DFT results

glassy Ga2O3, O atom (bonded to 3 Ga; 2.75 Å from the defect) at an O vacancy (charge 0; the missing O was bonded to 3 Ga; nearest metals Ga at 1.5 Å, Ga at 1.7 Å, Ga at 2.2 Å, Ga at 3.3 Å and Ga at 3.5 Å); r2SCAN meta-GGA (remark: not checked against measurements; a learned potential made the glass; with the core hole its sign may differ); initial-state chemical shift of the O 1s binding energy from its mean in the defect-free film: 0.25 eV; O 1s BE shift (initial state only, same atom, defective minus pristine): 0.23 eV
[Fe(C3H4N2)(H2O)5]³⁺(aq) ⇌ [Fe(C3H4N2)(OH)(H2O)4]²⁺(aq) + H⁺(aq), ligand, in any protonation state: imidazole; PBE0-D3(BJ)/SMD//B3LYP-D4 with no outer waters and a literature proton hydration energy (remark: the same calculation in ωB97M-V/SMD missed its lab check; the method's mean absolute error on like measurements is 4.1 log units); pK_a at 25 °C: -5.1
adsorbate-free Ir(111), surface Ir atom (bonded to 9 Ir, and to Hf of the adsorbate; level with the adsorbate-free surface's top heavy atom; one of 2 alike) beside intact adsorbed Hf(NMe2)4, surface coverage 0.98 nm⁻²; RPBE ΔSCF on r2SCAN+rVV10 geometries (remark: its lab check passed, but had no case like this); Ir 4f7/2 binding energy (referenced to the Fermi level, calibrated to one measured line): 60.26 eV; Ir 4f7/2 core-level shift with respect to the substrate line: -0.55 eV
SiO2(101) surface in the α-cristobalite phase with a silanol number of 4.9 OH/nm² (single silanols), etch step (*O)3ZrF + HF(g) → (*O)2ZrF2···*OH (HF adding across the Zr-O back bond; Zr in place of the reacting Si atom), 1.63 nm² surface cell; r2SCAN+rVV10 (remark: not checked against measurements); E_rxn (product minus isolated reactants): -0.95 eV; E(product) − E(separated reactants) at the best site found: -1.39 eV
amorphous In-Ga-Zn oxide (In:Ga:Zn = 3:1:2), In atom (bonded to 5 O; 3.83 Å from the defect) at interstitial H (charge +1; as a hydroxyl; nearest metals Zn at 2.5 Å, In at 2.5 Å, Zn at 2.7 Å, In at 2.8 Å and Ga at 3.5 Å); r2SCAN meta-GGA (remark: such values missed their lab check, which had only other elements; a learned potential made the glass; includes a lasting rearrangement of the glass); quadrupole coupling constant C_Q of ¹¹⁵In: -151 MHz; quadrupole asymmetry parameter η: 0.71
gas-phase reaction AlMe2Cl + H2O → AlMeCl(OH) + CH4; ωB97M-V//PBE0-D3(BJ) (remark: not checked against measurements); molar enthalpy of reaction, Δ_rH_m, at 298 K: -137.1 kJ mol⁻¹; Gibbs free energy change of the reaction at 298 K and 1 bar: -132 kJ mol⁻¹; Gibbs free energy change of the reaction at 500 K and 1 bar: -129 kJ mol⁻¹; Gibbs free energy change of the reaction at 700 K and 1 bar: -126 kJ mol⁻¹
Si(SiH3)F⁺ + F + 2e⁻ channel in electron ionization of gaseous Si(SiH3)F2; ωB97M-V//ωB97X-D3(BJ) (remark: not checked against measurements); thermochemical threshold at 0 K: 13.46 eV
gas-phase reaction MoOCl4 + SiF(OH)(OSiH3)2 → Mo(OSiF(OSiH3)2)(OH)Cl4, second reactant: a molecular model of a silanol beside a fluoride; surface modeled: silica; transition-state theory with Eckart tunneling on PW6B95-D3(BJ)//ωB97X-D3(BJ) (ωB97X-V for some structures) (remark: not checked against measurements); log₁₀ of the rate coefficient in cm³ molecule⁻¹ s⁻¹ at 100 °C in the high-pressure limit: -28.4; log₁₀ of the rate coefficient in cm³ molecule⁻¹ s⁻¹ at 200 °C in the high-pressure limit: -26.0; log₁₀ of the rate coefficient in cm³ molecule⁻¹ s⁻¹ at 300 °C in the high-pressure limit: -24.5; log₁₀ of the rate coefficient in cm³ molecule⁻¹ s⁻¹ at 400 °C in the high-pressure limit: -23.3
Si (silicon), interstitial As, charge -1, atom: As with 6 Si at 2.26 to 2.91 Å, part of the defect; r2SCAN ΔSCF (remark: such values missed their lab check; one k-point can split like atoms by about 0.3 eV); As 3d core-level binding energy shift relative to substitutional As on the Si site in charge state +1: -2.67 eV; As 3d BE shift due to initial-state effects, relative to the As-on-Si defect at q = +1: -2.35 eV; final-state relaxation contribution to the As 3d BE shift (reference: As on the Si sublattice at charge +1): -0.32 eV
adsorbed AsCl3 on bare Cu(111), associative (non-dissociative) adsorption at 1.14 nm⁻²; r2SCAN+rVV10 (remark: at best metastable, as a reacted form is lower in r2SCAN+rVV10); surface deformation energy: 0.04 eV; adsorbate deformation energy: 0.15 eV; interaction energy between the distorted adsorbate and distorted surface: -1.15 eV; ΔEc,nl on adsorption (nonlocal dispersion term): -0.46 eV; adsorption ΔZPE: -0.01 eV; top harmonic vibrational wavenumber of the adsorbate: 347 cm⁻¹
underdense amorphous InGaZnO4 of density 5.24 g/cm³, O atom (bonded to 2 In, 1 Ga and 1 Zn; 2.83 Å from the defect) at an O vacancy (charge 0; the missing O was bonded to 1 In, 2 Ga and 1 Zn; nearest metals Zn at 1.7 Å, Ga at 1.8 Å, Ga at 1.9 Å, In at 2.5 Å and Zn at 3.7 Å); r2SCAN meta-GGA (remark: not checked against measurements; a learned potential made the glass; with the core hole its sign may differ); initial-state chemical shift of the O 1s binding energy from its mean in the defect-free film: 0.16 eV; O 1s BE shift (initial state only, same atom, defective minus pristine): 0.19 eV
Pbcn-phase Hf0.5Zr0.5O2 with Te substituting 6.25% of the cations, stress-free, Hf15Zr15Te2O64 SQS supercell, one configuration; r2SCAN+rVV10 (remark: not checked against measurements); minimum pseudocubic lattice parameter: 4.985 Å; intermediate axis length of the pseudocubic unit cell: 5.214 Å; max(apc, bpc, cpc): 5.679 Å
α-AlF3(01-12) with one extra AlF3 formula unit, ligand transfer F* + SiHCl(CH3)2 → H* + SiFCl(CH3)2, which hands H to the added Al atom (originally bonded to 5 F), 1.92 nm² surface cell; rev-vdW-DF2//r2SCAN+rVV10 (remark: not checked against measurements); adsorption energy before reaction (negative if bound): -0.91 eV; overall reaction energy, separated reactants to separated products: 0.23 eV; E(adsorbed products) − E(separated reactants): -0.90 eV; E_des(product): 1.13 eV
bare C54 TiSi2(001) surface, reaction Hf(NMe2)4 → Hf(NMe2)3* + NMe2* (Hf(NMe2)4 = tetrakis(dimethylamido)hafnium) at a full inhibitor layer of butanal (bound by butanal → C4H7O* + H*; 3.8 per nm²), less one molecule per cell,, 1.57 nm² supercell; r2SCAN+rVV10 (remark: not checked against measurements; the inhibitors move aside, over an unknown barrier; the slab has a lower form); final-state energy with products adsorbed, relative to reactants at infinite separation: 0.63 eV
bare m-HfO2(001) + 2.8 HF(ads)/nm² in a rearranged geometry, 1.05 nm² surface cell; rev-vdW-DF2//r2SCAN+rVV10 (remark: a rebuilt layer, which a real surface needn't reach); shift of the vacuum level from the unmodified surface, relative to the potential deep in the slab: -0.58 eV
thermal ALD of Ru on Ru(0001) from Ru(Me-amd)2(CO)2, then O2, then CH3OH, doses: 10 Pa for 2 s then 100 Pa for 10 s then 100 Pa for 10 s, with 5 s purges, Me-amd: N,N'-dimethylacetamidinate; a mean-field microkinetic model on rev-vdW-DF2 (worse than guessing on published processes) (remark: this model missed its lab check; the model has no sink for the precursor's carbon, so any that stays limits growth; the precursor may go on decomposing, so the real window may end far lower; the film may be impure); T_min of the ALD window (scan range 50–400 °C): 200 °C
the gas-phase reaction CHCCHCCHCHO → CHCCHCCH + HCO; ωB97M(2)//PBE0-D3(BJ) (remark: not checked against measurements); 298 K enthalpy of reaction: 295.4 kJ mol⁻¹
La-doped layered hexagonal Al0.67Sc0.33N (12.5% of cation sites, layers held flat), stress-free, Al26Sc16La6N48 SQS supercell, one configuration; r2SCAN+rVV10; Bader charge of Al (average): 2.49 e; Bader charge of Sc (average): 1.88 e; Bader charge of La (average): 1.78 e; Bader charge of N (average): -2.20 e
rutile TiO2 in P42/mnm, Cu on Ti's site, charge -1, spin 1, about D2h symmetry, nucleus: Cu with 6 O at 1.99 Å, part of the defect and with the most spin; r2SCAN on HSE06 geometries (remark: transition-metal guests' couplings missed their lab check; much of the isotropic part may be the PAW potential's error; the orbital term is left out, and may be large); A_iso(⁶³Cu): -228 MHz
gaseous SnMe3(O2CH)⁺, doublet, cation of: (formato)trimethyltin; ωB97X-D3(BJ); maximum Hirshfeld spin population on a single CH3 ligand: 0.76; Hirshfeld spin population on the formato ligand: 0.03
bilayer of H-MoSTe (Te-Mo-S from the bottom) on MoSe2 midway between AbA BaB and AbA CbC stacking, stacking notation starts at the bottom, capitals mark anions, common in-plane lattice imposed on the layers; rev-vdW-DF2 (remark: not checked against measurements; sensitive to the choice of valence shells); total energy relative to the AbA BaB configuration: 33.69 meV per unit cell; perpendicular distance between facing atomic planes of neighbouring layers: 3.505 Å
bare α-Al2O3 (0001) substrate, surface Al atom (bonded to 3 O, and to O of the adsorbate; 0.3 Å above the adsorbate-free surface's top heavy atom) beside intact adsorbed iPrOH, surface coverage 0.73 nm⁻²; r2SCAN ΔSCF on r2SCAN+rVV10 geometries (remark: its calibration, in a metal, may not carry over); BE(Al 2p3/2) relative to E_vac of the surface prior to adsorption (single-line experimental calibration): 78.57 eV
CH3CH(a) → CH2CH(a) + H(a) on the Rh(111) facet; harmonic transition-state theory on rev-vdW-DF2 (remark: this method missed its lab check on barriers); log10(kf/s⁻¹) at 200 °C: 7.9; log10(kf/s⁻¹) at 300 °C: 8.8; log10(kf/s⁻¹) at 400 °C: 9.4; log10 of the site-normalized backward rate constant in s⁻¹ at unit coverages, 300 °C: 7.7
the aqueous cleavage of the Si-O bond of Si(OSiH3)2F-OSiH3 (a cluster model of SiO2) by H3PO4, 3 further explicit waters, etchant at 1 mol/L, associative path; ωB97M-V/SMD//B3LYP-D4 (remark: this method missed its lab check); ΔE‡_elec(gas) contribution to ΔG‡ (25 °C): -103.4 kJ mol⁻¹; continuum solvation correction ΔΔG_solv to the free-energy barrier at 25 °C: 78.2 kJ mol⁻¹; zero-point energy contribution to the Gibbs free energy of activation at 25 °C: 13.9 kJ mol⁻¹; thermal enthalpy term in the activation free energy at 25 °C: -5.3 kJ mol⁻¹; contribution of the entropy of activation to ΔG‡ at 25 °C (−TΔS‡): 73.7 kJ mol⁻¹
lone copper atom on a free-standing one-layer 1H-NbS2 membrane with one vacant S column (two S atoms missing); r2SCAN+rVV10 on rev-vdW-DF2 geometries (remark: not checked against measurements; noisy, as this method makes the sheet falsely magnetic); cross-layer diffusion barrier starting at the landing site: 1.27 eV
gaseous MoH4; PBE0-D3(BJ); distance from the central Mo to the ligand H atom: 1.687 Å; partial charge on the central Mo from IAO population analysis: 0.79 e; QTAIM charge on the central Mo: 1.44 e
polar tetragonal (P4mm) KNbO3(001) slab between the (001) faces of two short-circuited palladium electrodes, 17 cation planes thick, ending in NbO2, fcc Pd strained to fit the film, abrupt single-domain model; LDA on r2SCAN+rVV10 geometries (remark: not checked against measurements; sensitive to the k-mesh; carriers spilled into the film in r2SCAN+rVV10, so barriers and fields reflect a pinned band edge, not the interface); Ez in the film (+z along the out-of-plane polarization): -1.0 MV/cm
[MoOF3(OH)(H2O)] in aqueous solution, distorted octahedral, S = 0; ωB97M-V/SMD//B3LYP-D4 with no outer waters; HOMO eigenvalue: -12.228 eV; lowest virtual orbital energy εL (possibly a diffuse state): -1.544 eV; implicit solvation energy: -90.0 kJ mol⁻¹; dipole moment μ: 8.76 D
the gas-phase ion-pair formation e⁻ + SO(OH)2 → SO2(OH)⁺ + H⁻ + e⁻, parent molecule: sulfurous acid; PBE0-D3(BJ)//ωB97X-D3(BJ) (remark: not checked against measurements); thermochemical threshold at 0 K: 12.60 eV
reaction Mo(Cp)* → Mo* + (Cp)* on Si-terminated hexagonal MoSi2(10-11); r2SCAN+rVV10//rev-vdW-DF2 (remark: this method puts whole depositions too far uphill); ΔrE for separately adsorbed species: 2.43 eV
gaseous HfHF2⁺, singlet, cation of: difluorohydridohafnium; ωB97X-D3(BJ); Hirshfeld charge on Hf: 1.43 e; Hirshfeld charge on H: -0.09 e; net charge on each F atom from Hirshfeld population analysis: -0.17 e
Zn-Hf co-doped wurtzite GaN with 25% Zn and 25% Hf on the cation sites, stress-free, Ga24Zn12Hf12N48 SQS supercell, one configuration; DFT-LDA (remark: not checked against measurements); longitudinal wave velocity along the c axis at constant electric displacement: 5.75 km s⁻¹